Simulation summary

rev-vdW-DF2//r²SCAN+rVV10 gives the reaction N-H* + SiH3(NiPr2) → N-SiH3* + HNiPr2 (first ligand exchange) on α-cristobalite SiO2(101) with 4.9 NH2 per nm² (1.63 nm² cell) (remark: r2SCAN+rVV10 missed its lab check on barriers; the surface is metastable, as it has a lower form) an activation barrier (from the adsorbed state) of 1.23 eV, a transition-state energy (relative to the separated reactants) of 0.62 eV, a reverse barrier (from the adsorbed products) of 1.14 eV and an overall barrier (largest rise from any state to a later one, desorption included) of 1.23 eV.

rev-vdW-DF2//r²SCAN+rVV10 predicts that the reaction BH3(g) → BH2* + H* (dissociative adsorption) at neighbouring atoms of two dimers in one row (bare Si and bare Si) on clean Si(001)-2x1 (surface supercell of 2.36 nm²) (remark: r2SCAN+rVV10 missed its lab check on barriers; a higher saddle may lie on the way; the path was followed in a higher electronic state; the saddle covers only a later part of the step) has an activation barrier (from the adsorbed state) of 0.69 eV, a transition-state energy (relative to the separated reactants) of -1.26 eV and a reverse barrier of 0.41 eV.